DFT results

We ran r2SCAN meta-GGA on a nearest-neighbor Zn_In–Sn_In pair in cubic diindium trioxide (charge 0, on the In site with 6 O at 2.13 to 2.23 Å and the In site with 6 O at 2.18 Å, atom: Zn with 6 O at 2.05 to 2.41 Å, part of the defect) and found that its ground-state Bader charge of Zn is 1.36 e. When a Zn atom (in C2H5Zn; bonded to C, and to 2 O of the surface) of the adsorbed product of the step O-H* + ZnEt2 → O-ZnEt* + C2H6 on hydroxylated bixbyite Y₂O₃(111) substrate with 3.1 × 10¹⁴ bridging OH groups/cm² (adsorbate coverage of 0.52 per nm²) is calculated with r2SCAN on r2SCAN+rVV10 geometries (remark: the product may have lower forms), the ground-state Bader charge of Zn is 0.94 e, the final-state partial charge on Zn from Bader analysis, including the charge of the core hole is 1.48 e and the ΔN_Bader of the adsorbate (core-hole state minus ground state, overestimates charge transfer) is 0.29. We ran r2SCAN meta-GGA on a nearest-neighbor N_Se–Cl_Se pair in zincblende zinc monoselenide (No. 216) (net charge 0 e) and found that its Q_Zn (Bader, single atom at r = 1.6 Å from the defect centre) is 0.91 e, its average net Bader charge of 2 zinc atoms at a distance of 2.8 Å from the defect centre is 0.92 e, its average net Bader charge of 2 zinc atoms at a distance of 3.2 Å from the defect centre is 0.85 e, its Q_Zn (Bader, single atom at r = 3.9 Å from the defect centre) is 0.91 e, its Q_Zn (Bader, single atom at r = 4.4 Å from the defect centre) is 0.86 e and its average net Bader charge of 2 selenium atoms at a distance of 4.4 Å from the defect centre is -0.82 e. We ran r2SCAN meta-GGA on P on S's site in zinc-blende ZnS (F-43m) (charge -1, atom: Zn with 1 P at 2.26 Å and 3 S at 2.37 to 2.38 Å, 2.3 Å from the defect) and found that its ground-state Bader charge of Zn is 0.81 e and its shift in the QTAIM atomic charge of Zn from its value in the defect-free crystal is -0.13 e. When a surface Zn atom (bonded to 4 O; 1.3 Å below the adsorbate-free surface's top heavy atom; one of 2 alike) beside the adsorbed product of the step OH* + H2S → SH* + H2O on (0001)-oriented wurtzite-phase ZnO, surface-hydroxylated to 5.6 bridging OH groups/nm² (adsorbate coverage of 0.92 per nm²) is calculated with r2SCAN on r2SCAN+rVV10 geometries (remark: the slab has an unscreened polarization field; the product may have lower forms), the ground-state Bader charge of Zn is 1.28 e and the final-state partial charge on Zn from Bader analysis, including the charge of the core hole is 1.84 e. We ran r2SCAN on r2SCAN+rVV10 geometries on a Zn atom (bonded to 2 O of the surface) of the adsorbed product of the step O-H* + O-Zn(OH)* → (O)2Zn* + H2O (earlier: ZnMe2 binds at O-H and loses Me as CH4, then H2O replaces the grafted group's Me with OH, releasing CH4) on amorphous SiO₂ with a surface OH density of 4.1 nm⁻² (adsorbate coverage of 0.69 per nm²) (remark: one small patch, and a learned potential made the glass; the surface is metastable, as it has a lower form; the product may have lower forms) and found that its ground-state Bader charge of Zn is 1.32 e, its final-state partial charge on Zn from Bader analysis, including the charge of the core hole is 1.95 e and its ΔN_Bader of the adsorbate (core-hole state minus ground state, overestimates charge transfer) is 0.37.